DFT results

PtSO4 (platinum(II) sulfate) in C2/c, monoclinic, (111) slab, on: cation by r²SCAN => adsorption energy E_ads of CO on a surface metal or metalloid cation -3.15 eV, adsorption energy E_ads of H2O on a surface metal or metalloid cation -2.11 eV, adsorption energy difference (CO minus H2O) at a metal or metalloid cation site -1.05 eV
V4Cu2O9 in C2/c, monoclinic, (001) slab, on: cation by r2SCAN+U => adsorption energy E_ads of CO on a surface metal or metalloid cation -1.22 eV, adsorption energy E_ads of H2O on a surface metal or metalloid cation -0.58 eV, adsorption energy difference (CO minus H2O) at a metal or metalloid cation site -0.64 eV
WCu2O4 in P-1, triclinic, (010) slab, on: cation by r2SCAN+U+rVV10 => adsorption energy E_ads of CO on a surface metal or metalloid cation -1.02 eV, adsorption energy E_ads of H2O on a surface metal or metalloid cation -0.46 eV, adsorption energy difference (CO minus H2O) at a metal or metalloid cation site -0.55 eV
Cu3VO4 (copper(I) vanadate) in C2/c, monoclinic, (11-2) slab, on: cation by r2SCAN+U => adsorption energy E_ads of CO on a surface metal or metalloid cation -1.21 eV, adsorption energy E_ads of H2O on a surface metal or metalloid cation -0.92 eV, adsorption energy difference (CO minus H2O) at a metal or metalloid cation site -0.29 eV
VMnCuO4 in Cmcm, orthorhombic, (010) slab, on: cation by r2SCAN+U => adsorption energy E_ads of CO on a surface metal or metalloid cation -0.75 eV, adsorption energy E_ads of H2O on a surface metal or metalloid cation -0.89 eV, adsorption energy difference (CO minus H2O) at a metal or metalloid cation site 0.14 eV
V3CaO4 in Pmma, orthorhombic, (001) slab, on: cation by r2SCAN+U => adsorption energy E_ads of CO on a surface metal or metalloid cation -1.29 eV
IrGa2Cu3O6 in P63/mcm, hexagonal, (10-10) slab by r²SCAN => adsorption energy E_ads of CO on a surface metal or metalloid cation -0.48 eV
Pb8Tc2O11 in P4/nnc, (001) surface, on: cation by r²SCAN => adsorption energy E_ads of CO on a surface metal or metalloid cation -1.74 eV
NbCuO3 in C2/m, monoclinic, (110) slab, on: cation by r²SCAN => adsorption energy E_ads of CO on a surface metal or metalloid cation -0.37 eV, adsorption energy E_ads of H2O on a surface metal or metalloid cation -0.72 eV, adsorption energy difference (CO minus H2O) at a metal or metalloid cation site 0.34 eV
Ir2Ni37O40 in P-1, triclinic, (001) slab, on: cation by r2SCAN+U => adsorption energy E_ads of CO on a surface metal or metalloid cation -3.13 eV, adsorption energy E_ads of H2O on a surface metal or metalloid cation -0.98 eV, adsorption energy difference (CO minus H2O) at a metal or metalloid cation site -2.15 eV
V17Ca3O20 in R-3m, rhombohedral, (01-15) slab by r2SCAN+U => adsorption energy E_ads of CO on a surface metal or metalloid cation -1.28 eV
titania-II, (111) slab, on: cation by r2SCAN+U => adsorption energy E_ads of CO on a surface metal or metalloid cation -0.57 eV
V7CaO8 in Fm-3m, cubic, (100) slab, on: cation by r2SCAN+U => adsorption energy E_ads of CO on a surface metal or metalloid cation -1.39 eV, adsorption energy E_ads of H2O on a surface metal or metalloid cation -0.81 eV, adsorption energy difference (CO minus H2O) at a metal or metalloid cation site -0.58 eV
V3O4 in I41md, tetragonal, (001) slab, on: cation by r2SCAN+U => adsorption energy E_ads of CO on a surface metal or metalloid cation -0.99 eV, adsorption energy E_ads of H2O on a surface metal or metalloid cation -0.84 eV, adsorption energy difference (CO minus H2O) at a metal or metalloid cation site -0.16 eV
CuVO3 in C2/c, (110) surface, on: cation by r2SCAN+U => adsorption energy E_ads of CO on a surface metal or metalloid cation -1.20 eV, adsorption energy E_ads of H2O on a surface metal or metalloid cation -0.49 eV, adsorption energy difference (CO minus H2O) at a metal or metalloid cation site -0.72 eV
TcPbO3 in P31c, trigonal, (10-10) slab, on: cation by r²SCAN => adsorption energy E_ads of CO on a surface metal or metalloid cation -1.21 eV